Q: What does harmonic phonons in HSE06 (as a correction to r2SCAN's) give for KCuS2 (Cmcm) (element: Cu)?
A: The rms vibrational amplitude of copper along a single axis at 0 K with the HSE06 hybrid functional is 0.0497 Å and the rms vibrational amplitude of copper along a single axis at 298 K with the HSE06 hybrid functional is 0.145 Å.

Task: estimate the harmonic phonons in HSE06 (as a correction to r2SCAN's) result for RbCuS (#194) (element: Cu).
Answer: rms vibrational amplitude of copper along a single axis at 0 K with the HSE06 hybrid functional 0.0507 Å and rms vibrational amplitude of copper along a single axis at 298 K with the HSE06 hybrid functional 0.114 Å